Relaxed structures from a DFT study of Cr on Ga's site at the Ga core of the Lomer edge dislocation in GaAs (F-43m)

They can include metastable forms and reference structures, such as a clean host or a free molecule. Learned potentials proposed many of the starting structures, and made any amorphous part.

The defect in the dipole's cell (As280CrGa279, net moment 3 μB), relaxed in r2SCAN:
560
Lattice="19.9079 -20.1493 -2.0116 19.9108 20.1493 1.9971 0 0 16.0337" pbc="T T T"
Ga 19.936 -18.007 -0.008
As 22.029 -16.574 -0.009
As 18.065 -16.509 -0.008
Ga 20.44 -12.25 -0.008
Ga 24.439 -12.298 -0.01
Ga 16.545 -12.136 -0.007
Ga 12.632 -11.972 -0.005
As 26.518 -10.897 -0.01
As 18.533 -10.751 -0.007
As 22.46 -10.822 -0.01
As 10.618 -10.666 -0.005
As 14.638 -10.67 -0.007
Ga 8.632 -6.668 -0.003
Ga 12.599 -6.664 -0.006
Ga 16.497 -6.555 -0.006
Ga 20.371 -6.476 -0.008
Ga 24.381 -6.473 -0.01
Ga 28.469 -6.384 -0.011
Ga 32.581 -6.382 -0.012
As 10.614 -5.354 -0.003
As 6.726 -5.218 -0.004
As 14.503 -5.212 -0.004
As 18.358 -5.034 -0.007
As 22.322 -5.029 -0.009
As 26.359 -4.979 -0.011
As 34.69 -4.977 -0.013
As 30.524 -4.858 -0.012
Ga 9.379 -1.195 0.029
Ga 11.824 -1.201 0.009
Ga 5.511 -0.84 -0.009
Ga 15.68 -0.809 -0.005
Ga 1.517 -0.749 -0.003
Ga 19.698 -0.74 -0.008
Ga 23.732 -0.698 -0.009
Ga 37.311 -0.7 -0.014
Ga 27.821 -0.621 -0.011
Ga 33.227 -0.621 -0.013
As 7.655 0.532 0.057
As 19.537 -19.406 1.997
Ga 18.29 -15.094 1.996
Ga 22.257 -15.15 1.991
As 24.362 -13.768 1.982
As 20.33 -13.674 1.995
As 16.477 -13.513 1.998
Ga 18.53 -9.356 1.997
Ga 22.459 -9.373 1.993
Ga 26.504 -9.404 1.992
Ga 10.617 -9.324 2
Ga 14.626 -9.324 1.998
As 8.608 -8.01 2.001
As 12.624 -8.006 1.999
As 16.578 -7.926 1.998
As 20.475 -7.902 1.995
As 24.468 -7.935 1.993
As 28.514 -7.882 1.993
Ga 10.618 -4.024 2
Ga 6.83 -3.859 2.001
Ga 14.383 -3.846 1.999
Ga 18.162 -3.62 1.996
Ga 22.133 -3.596 1.995
Ga 26.223 -3.522 1.993
Ga 34.823 -3.522 1.992
Ga 30.523 -3.364 1.993
As 8.784 -2.519 2
As 12.432 -2.497 2
As 5.095 -2.224 2.002
As 16.114 -2.205 1.997
As 20.053 -2.147 1.996
As 24.062 -2.118 1.995
As 36.981 -2.119 1.99
As 28.224 -2.024 1.994
As 32.822 -2.024 1.992
Cr 8.319 1.938 1.998
Ga 13.093 1.969 1.999
Ga 4.028 2.079 2.002
Ga 17.209 2.106 1.997
Ga 21.207 2.148 1.996
Ga 25.137 2.207 1.995
Ga 35.917 2.208 1.99
Ga 28.796 2.684 1.993
Ga 32.26 2.685 1.992
As 10.751 3.119 2.002
As 6.249 3.341 2.001
As 15.048 3.482 1.998
As 19.122 3.59 1.997
As 23.08 3.64 1.996
As 26.775 3.936 1.994
As 34.281 3.938 1.991
As 30.528 4.282 1.992
Ga 8.609 7.699 2.001
Ga 12.65 7.724 2
Ga 16.721 7.869 1.998
Ga 20.71 7.904 1.996
Ga 24.602 8.012 1.994
Ga 28.515 8.176 1.993
As 10.622 9.235 2
As 14.642 9.271 1.999
As 18.696 9.34 1.998
As 22.616 9.401 1.995
As 26.508 9.477 1.994
Ga 24.643 13.591 1.993
Ga 16.763 13.68 1.998
Ga 20.769 13.673 1.996
As 18.818 15.121 1.997
As 22.779 15.109 1.994
As 7.658 0.534 3.942
Ga 19.941 -18.004 4
As 22.036 -16.568 3.999
As 18.068 -16.509 4.001
Ga 20.441 -12.251 3.999
Ga 24.443 -12.303 3.989
Ga 16.545 -12.136 4.002
Ga 12.632 -11.972 4.003
As 26.518 -10.898 3.993
As 18.534 -10.751 4.001
As 22.462 -10.825 3.993
As 10.617 -10.666 4.004
As 14.638 -10.67 4.003
Ga 8.632 -6.668 4.005
Ga 12.599 -6.664 4.004
Ga 16.497 -6.555 4.001
Ga 20.371 -6.476 3.999
Ga 24.381 -6.474 3.997
Ga 28.469 -6.384 3.997
Ga 32.58 -6.383 3.997
As 10.613 -5.354 4.004
As 6.726 -5.218 4.005
As 14.503 -5.212 4.001
As 18.359 -5.034 4
As 22.322 -5.029 3.999
As 26.359 -4.979 3.997
As 34.689 -4.978 3.996
As 30.524 -4.858 3.997
Ga 9.38 -1.195 3.97
Ga 11.825 -1.201 3.991
Ga 5.512 -0.838 4.011
Ga 15.681 -0.809 4.001
Ga 1.518 -0.748 4.009
Ga 19.698 -0.74 4.001
Ga 23.733 -0.698 3.999
Ga 37.311 -0.699 3.995
Ga 27.821 -0.62 3.998
Ga 33.227 -0.621 3.996
As 13.495 0.549 3.99
As 3.643 0.683 4.009
As 17.566 0.698 4
As 21.594 0.746 4
As 25.627 0.818 4
As 35.421 0.82 3.994
As 29.283 1.345 3.997
As 31.77 1.347 3.996
Ga 10.682 4.639 3.99
Ga 6.42 4.86 3.98
Ga 14.857 4.917 4.004
Ga 18.899 5.012 4.001
Ga 22.86 5.056 4
Ga 26.685 5.31 3.998
Ga 34.373 5.311 3.996
Ga 30.529 5.582 3.997
As 8.601 6.183 3.995
As 12.686 6.233 4.011
As 16.814 6.42 4.005
As 20.825 6.482 4.002
As 24.672 6.636 3.999
As 28.52 6.842 3.998
As 32.538 6.843 3.996
Ga 10.62 10.74 4.004
Ga 14.647 10.757 4.004
Ga 18.691 10.784 4.002
Ga 22.615 10.795 4
Ga 26.517 10.822 3.999
As 16.68 12.222 4.003
As 24.566 12.223 3.999
As 12.631 12.27 4.004
As 20.671 12.251 4.001
Ga 22.965 16.517 4
Ga 19.001 16.551 4.002
As 21.077 17.996 4
As 19.547 -19.404 6.005
Ga 18.288 -15.092 6.005
Ga 22.254 -15.144 6.003
As 20.326 -13.672 6.004
As 24.346 -13.745 6.002
As 16.474 -13.512 6.007
Ga 18.53 -9.357 6.005
Ga 22.46 -9.375 5.999
Ga 26.503 -9.405 5.999
Ga 10.617 -9.323 6.008
Ga 14.626 -9.324 6.008
As 8.608 -8.009 6.01
As 12.624 -8.006 6.009
As 16.579 -7.926 6.005
As 20.476 -7.903 6.002
As 24.468 -7.936 6.001
As 28.512 -7.883 6.001
Ga 10.609 -4 5.992
Ga 6.844 -3.848 6.003
Ga 14.382 -3.846 6.002
Ga 18.163 -3.622 6.004
Ga 22.134 -3.598 6.004
Ga 26.223 -3.523 6.002
Ga 34.824 -3.522 6.001
Ga 30.523 -3.364 6.001
As 8.782 -2.475 5.993
As 12.435 -2.488 5.995
As 5.102 -2.221 6.016
As 16.115 -2.206 6.003
As 20.054 -2.147 6.005
As 24.062 -2.119 6.004
As 36.983 -2.119 5.999
As 28.224 -2.024 6.002
As 32.823 -2.024 6
Ga 8.168 1.9 5.976
Ga 13.056 1.914 6.001
Ga 4.04 2.09 6.008
Ga 17.188 2.101 6.004
Ga 21.198 2.148 6.004
Ga 25.133 2.208 6.004
Ga 35.919 2.208 5.998
Ga 28.794 2.684 6.002
Ga 32.26 2.685 6.001
As 10.625 3.103 5.994
As 6.23 3.458 6.009
As 15.002 3.47 6.006
As 19.106 3.587 6.006
As 23.074 3.64 6.005
As 26.773 3.936 6.002
As 34.281 3.938 6
As 30.527 4.281 6.001
Ga 8.607 7.698 5.998
Ga 12.649 7.725 6.013
Ga 16.72 7.87 6.009
Ga 20.71 7.904 6.006
Ga 24.602 8.013 6.004
Ga 28.514 8.177 6.002
As 10.62 9.234 6.007
As 14.641 9.272 6.011
As 18.696 9.341 6.008
As 22.616 9.402 6.004
As 26.507 9.477 6.003
Ga 24.643 13.591 6.004
Ga 16.762 13.68 6.008
Ga 20.769 13.673 6.006
As 18.818 15.121 6.006
As 22.779 15.109 6.006
Ga 19.944 -18.003 8.009
As 22.039 -16.566 8.008
As 18.07 -16.509 8.009
Ga 24.433 -12.289 8.007
Ga 20.437 -12.249 8.009
Ga 16.542 -12.134 8.012
Ga 12.631 -11.971 8.012
As 26.514 -10.893 8.006
As 22.455 -10.817 8.007
As 10.617 -10.665 8.014
As 14.636 -10.668 8.013
As 18.531 -10.749 8.01
Ga 8.636 -6.662 8.011
Ga 12.593 -6.654 8.007
Ga 16.496 -6.554 8.008
Ga 20.372 -6.479 8.008
Ga 24.381 -6.476 8.007
Ga 28.468 -6.386 8.006
Ga 32.58 -6.383 8.005
As 10.61 -5.335 8.002
As 6.731 -5.21 8.009
As 14.503 -5.209 8.007
As 18.36 -5.036 8.008
As 22.323 -5.031 8.008
As 26.358 -4.98 8.006
As 34.69 -4.978 8.005
As 30.523 -4.859 8.005
Ga 9.404 -1.223 8.01
Ga 11.838 -1.227 8.01
Ga 5.545 -0.822 8.012
Ga 15.684 -0.817 8.009
Ga 1.532 -0.744 8.016
Ga 19.697 -0.741 8.009
Ga 23.732 -0.699 8.008
Ga 37.317 -0.699 8.003
Ga 27.821 -0.621 8.006
Ga 33.229 -0.621 8.004
As 7.746 0.531 8.005
As 13.49 0.536 8.008
As 3.668 0.693 8.016
As 17.562 0.698 8.009
As 21.591 0.746 8.008
As 25.626 0.818 8.008
As 35.425 0.82 8.003
As 29.284 1.345 8.006
As 31.771 1.347 8.005
Ga 10.62 4.624 8.005
Ga 6.404 4.905 8.012
Ga 14.837 4.911 8.01
Ga 18.89 5.011 8.01
Ga 22.856 5.057 8.009
Ga 26.683 5.31 8.007
Ga 34.372 5.311 8.005
Ga 30.528 5.582 8.006
As 8.584 6.204 8.011
As 12.655 6.21 8.01
As 16.801 6.414 8.011
As 20.819 6.48 8.01
As 24.669 6.635 8.008
As 28.519 6.842 8.007
As 32.536 6.843 8.005
Ga 10.617 10.739 8.011
Ga 14.646 10.757 8.015
Ga 18.69 10.784 8.012
Ga 22.615 10.794 8.009
Ga 26.518 10.822 8.008
As 16.68 12.222 8.013
As 24.566 12.222 8.008
As 12.63 12.269 8.012
As 20.671 12.251 8.011
Ga 22.967 16.52 8.011
Ga 19.003 16.552 8.011
As 21.081 17.998 8.011
As 19.547 -19.404 10.013
Ga 18.288 -15.093 10.013
Ga 22.254 -15.144 10.013
As 20.326 -13.672 10.013
As 24.346 -13.745 10.012
As 16.475 -13.513 10.015
Ga 18.528 -9.355 10.015
Ga 22.459 -9.375 10.015
Ga 26.503 -9.405 10.014
Ga 10.617 -9.32 10.017
Ga 14.621 -9.317 10.015
As 8.61 -8.002 10.017
As 12.618 -7.994 10.016
As 16.576 -7.922 10.015
As 20.475 -7.903 10.014
As 24.468 -7.936 10.013
As 28.512 -7.883 10.011
Ga 10.615 -4.015 10.017
Ga 6.846 -3.854 10.017
Ga 14.389 -3.853 10.016
Ga 18.165 -3.623 10.013
Ga 22.134 -3.598 10.012
Ga 26.223 -3.523 10.01
Ga 34.826 -3.522 10.008
Ga 30.524 -3.364 10.009
As 8.79 -2.498 10.016
As 12.441 -2.502 10.017
As 5.117 -2.211 10.018
As 16.116 -2.209 10.014
As 20.054 -2.147 10.013
As 24.062 -2.119 10.012
As 36.987 -2.118 10.007
As 28.224 -2.024 10.01
As 32.824 -2.024 10.008
Ga 8.185 1.919 10.017
Ga 13.057 1.912 10.015
Ga 4.048 2.096 10.02
Ga 17.186 2.101 10.013
Ga 21.196 2.147 10.013
Ga 25.132 2.207 10.012
Ga 35.92 2.208 10.007
Ga 28.794 2.683 10.01
Ga 32.26 2.685 10.009
As 10.62 3.105 10.017
As 6.236 3.465 10.018
As 14.999 3.47 10.015
As 19.103 3.587 10.014
As 23.072 3.639 10.013
As 26.772 3.935 10.011
As 34.282 3.937 10.008
As 30.527 4.281 10.009
Ga 8.603 7.708 10.017
Ga 12.636 7.711 10.017
Ga 16.714 7.866 10.015
Ga 20.707 7.903 10.014
Ga 24.601 8.013 10.012
Ga 28.514 8.177 10.011
As 10.618 9.235 10.017
As 14.632 9.263 10.016
As 18.691 9.338 10.015
As 22.615 9.401 10.013
As 26.507 9.478 10.013
Ga 24.648 13.596 10.009
Ga 16.764 13.682 10.016
Ga 20.772 13.674 10.015
As 18.821 15.122 10.015
As 22.783 15.112 10.015
Ga 19.941 -18.004 12.018
As 22.036 -16.568 12.017
As 18.068 -16.509 12.017
Ga 24.442 -12.303 12.025
Ga 20.44 -12.25 12.018
Ga 16.544 -12.134 12.018
Ga 12.632 -11.971 12.019
As 26.518 -10.898 12.019
As 18.533 -10.75 12.018
As 22.462 -10.825 12.021
As 10.617 -10.665 12.02
As 14.637 -10.668 12.017
Ga 8.636 -6.662 12.024
Ga 12.593 -6.654 12.025
Ga 16.495 -6.554 12.021
Ga 20.37 -6.476 12.017
Ga 24.38 -6.474 12.016
Ga 28.469 -6.385 12.015
Ga 32.581 -6.383 12.013
As 10.609 -5.335 12.031
As 6.731 -5.211 12.025
As 14.502 -5.209 12.024
As 18.358 -5.034 12.018
As 22.322 -5.03 12.017
As 26.359 -4.979 12.015
As 34.69 -4.978 12.012
As 30.524 -4.859 12.014
Ga 9.404 -1.224 12.022
Ga 11.838 -1.227 12.023
Ga 5.545 -0.822 12.025
Ga 15.684 -0.817 12.019
Ga 1.532 -0.744 12.024
Ga 19.697 -0.741 12.017
Ga 23.732 -0.699 12.016
Ga 37.317 -0.699 12.011
Ga 27.821 -0.621 12.014
Ga 33.229 -0.621 12.013
As 7.745 0.53 12.029
As 13.49 0.536 12.022
As 3.668 0.693 12.024
As 17.562 0.698 12.018
As 21.591 0.746 12.016
As 25.626 0.818 12.016
As 35.425 0.819 12.011
As 29.284 1.345 12.014
As 31.771 1.347 12.013
Ga 10.619 4.623 12.03
Ga 6.403 4.905 12.024
Ga 14.837 4.911 12.021
Ga 18.89 5.01 12.018
Ga 22.856 5.056 12.017
Ga 26.683 5.309 12.015
Ga 34.372 5.311 12.012
Ga 30.528 5.581 12.014
As 8.584 6.204 12.024
As 12.655 6.21 12.023
As 16.8 6.413 12.019
As 20.819 6.48 12.017
As 24.669 6.635 12.015
As 28.519 6.841 12.014
As 32.536 6.843 12.013
Ga 10.617 10.738 12.023
Ga 14.646 10.756 12.017
Ga 18.69 10.783 12.017
Ga 22.618 10.797 12.016
Ga 26.521 10.827 12.015
As 16.68 12.221 12.018
As 24.57 12.228 12.015
As 12.63 12.269 12.021
As 20.672 12.251 12.017
Ga 22.978 16.527 12.017
Ga 19.008 16.554 12.018
As 21.088 18.001 12.017
As 19.537 -19.406 14.021
Ga 18.289 -15.093 14.022
Ga 22.256 -15.149 14.025
As 24.362 -13.768 14.032
As 20.33 -13.674 14.021
As 16.476 -13.513 14.022
Ga 18.53 -9.356 14.023
Ga 22.459 -9.373 14.021
Ga 26.504 -9.404 14.021
Ga 10.617 -9.324 14.025
Ga 14.626 -9.324 14.022
As 8.608 -8.009 14.026
As 12.624 -8.006 14.023
As 16.578 -7.926 14.024
As 20.475 -7.902 14.022
As 24.468 -7.935 14.02
As 28.514 -7.883 14.019
Ga 10.61 -4.001 14.042
Ga 6.844 -3.848 14.032
Ga 14.381 -3.846 14.03
Ga 18.162 -3.621 14.022
Ga 22.133 -3.597 14.02
Ga 26.223 -3.522 14.019
Ga 34.825 -3.522 14.016
Ga 30.524 -3.364 14.018
As 8.782 -2.476 14.039
As 12.435 -2.487 14.039
As 5.101 -2.222 14.02
As 16.113 -2.205 14.025
As 20.053 -2.147 14.022
As 24.062 -2.118 14.02
As 36.983 -2.119 14.015
As 28.224 -2.024 14.019
As 32.823 -2.024 14.017
Ga 13.056 1.913 14.029
Ga 4.04 2.089 14.032
Ga 17.188 2.101 14.022
Ga 21.198 2.147 14.021
Ga 25.133 2.207 14.021
Ga 35.919 2.208 14.015
Ga 28.794 2.683 14.018
Ga 32.26 2.684 14.017
As 10.623 3.102 14.041
As 6.23 3.458 14.026
As 15.002 3.469 14.024
As 19.106 3.587 14.022
As 23.074 3.639 14.021
As 26.773 3.935 14.019
As 34.281 3.937 14.016
As 30.527 4.281 14.018
Ga 8.606 7.698 14.037
Ga 12.649 7.724 14.02
Ga 16.72 7.869 14.02
Ga 20.71 7.904 14.02
Ga 24.603 8.013 14.019
Ga 28.515 8.177 14.018
As 10.62 9.233 14.027
As 14.641 9.271 14.02
As 18.696 9.34 14.021
As 22.617 9.402 14.018
As 26.508 9.478 14.018
Ga 24.648 13.595 14.021
Ga 16.763 13.68 14.022
Ga 20.771 13.673 14.02
As 18.82 15.121 14.021
As 22.782 15.111 14.018
Ga 8.167 1.899 14.058
As 13.494 0.549 16.041
As 3.642 0.682 16.031
As 17.566 0.698 16.026
As 21.594 0.746 16.025
As 25.627 0.818 16.025
As 35.421 0.819 16.019
As 29.283 1.345 16.023
As 31.77 1.347 16.021
Ga 10.682 4.637 16.046
Ga 14.857 4.916 16.026
Ga 18.899 5.012 16.026
Ga 22.86 5.057 16.025
Ga 26.685 5.31 16.023
Ga 34.373 5.311 16.021
Ga 30.529 5.582 16.022
As 8.601 6.183 16.04
As 12.686 6.232 16.022
As 16.814 6.42 16.025
As 20.825 6.482 16.025
As 24.672 6.636 16.023
As 28.52 6.843 16.022
As 32.537 6.843 16.02
Ga 10.62 10.74 16.03
Ga 14.647 10.757 16.027
Ga 18.691 10.784 16.026
Ga 22.615 10.794 16.023
Ga 26.518 10.822 16.023
As 16.68 12.221 16.027
As 24.567 12.222 16.022
As 12.631 12.27 16.029
As 20.672 12.251 16.024
Ga 22.967 16.519 16.022
Ga 19.003 16.551 16.025
As 21.08 17.998 16.023
Ga 6.42 4.86 16.055
